{"compound": "ZrN", "space_group": "Fm-3m", "system": "interstitial Ta (Ta_i)", "method": "r2SCAN meta-GGA", "Bader charge on Ta [e]": 0.80, "local magnetic moment on Ta [μ_B]": 0.0, "defect relaxation volume [Å3]": 27.7, "d_min(Ta-N) [Å]": 2.03, "d_min(Ta-Zr) [Å]": 2.30}
{"compound": "distorted cubic TaN(100) without adsorbates", "system": "surface Ta atom (bonded to H and 4 N, and to Si of the adsorbate; 0.5 Å below the adsorbate-free surface's top heavy atom; one of 2 alike) beside reacted trisilylamine (split into SiH2 (on N and Ta), 3 × H (on Ta) and H4NSi2 (on N and Ta)), θ = 0.65 nm⁻²", "method": "r2SCAN on r2SCAN+rVV10 geometries", "remark": "the thin slab distorts; the surface is metastable, as it has a lower form; other products may be lower", "Bader atomic charge q(Ta) in the electronic ground state [e]": 1.54, "Bader atomic charge q(Ta) in the core-hole final state, hole charge counted [e]": 0.95, "difference between the highest and lowest initial-state Ta 4f7/2 shifts of like atoms [eV]": 0.27}
{"compound": "a-SiO2 (4.1 OH/nm²)", "system": "Ta atom (bonded to 5 F, and to O of the surface) of intact adsorbed TaF5, θ = 0.69 nm⁻²", "method": "r2SCAN on r2SCAN+rVV10 geometries", "remark": "one small patch, and a learned potential made the glass; the surface is metastable, as it has a lower form", "Bader atomic charge q(Ta) in the electronic ground state [e]": 3.15, "Bader atomic charge q(Ta) in the core-hole final state, hole charge counted [e]": 3.14, "extra electrons in the adsorbate's Bader volumes with the core hole relative to the ground state (overestimate of charge transfer)": 0.18}
{"compound": "monoclinic HfO2(001) film with TaN(001) top and bottom electrodes", "system": "Ta atom (bonded to 1 O at 2.21 Å, 5 N at 2.22 to 2.32 Å and 1 Ta at 2.78 Å; in the electrode's outer plane) in a stack", "method": "r2SCAN meta-GGA", "remark": "one small model of the interface; the stack has a lower, rebuilt form", "net atomic charge of Ta from Bader analysis of the ground state [e]": 1.88}
{"compound": "TaN(001)/amorphous Al2O3/TaN(001) with an excess of 4.8 O atoms nm⁻²", "system": "Ta atom (bonded to 5 N at 2.04 to 2.31 Å; 2.0 Å from the defect's centre; in the electrode's outer plane) at an O vacancy (2.0 Å into the amorphous Al2O3 from the electrode's outer plane) in a stack", "method": "r2SCAN meta-GGA", "remark": "one small model of the interface; the stack has a lower, rebuilt form; a lower structure may be missing", "net atomic charge of Ta from Bader analysis of the ground state [e]": 1.67}
{"compound": "one Ta atom on free-standing pristine monolayer 1H-NbS2", "system": "where it lands", "method": "rev-vdW-DF2", "Bader charge of Ta [e]": 1.28, "atomic moment of tantalum by Hirshfeld analysis [μ_B]": 0.00, "total spin magnetic moment [μ_B]": 0, "d_min(Ta–S) [Å]": 2.27, "d_min(Ta–Nb) [Å]": 2.96}
{"compound": "single Ta atom on free-standing monolayer 1H-WS2 with a V_WS6 vacancy complex (one W and its six S neighbours missing)", "system": "at its adsorption site", "method": "r2SCAN+rVV10", "Bader charge of Ta [e]": 1.05, "atomic moment of tantalum by Hirshfeld analysis [μ_B]": 0.00, "total spin magnetic moment [μ_B]": 1, "d_min(Ta–S) [Å]": 2.40, "d_min(Ta–W) [Å]": 2.86}